Calculated properties

At the rev-vdW-DF2 level, WO2 adsorbed on Si-terminated tetragonal WSi2(112) precovered with 16.9 Si per nm² (1.24 nm² cell) (remark: the surface itself rearranges; an adsorbed state may be short-lived; the layer has a lower arrangement that the search missed) shows a d(W_ads–Si_surf), shortest of 2.45 Å, a nearest-neighbour distance from adsorbate W to surface W of 3.38 Å, a d(O_ads–Si_surf), shortest of 1.63 Å and a largest W-O bond length inside the adsorbate of 2.33 Å.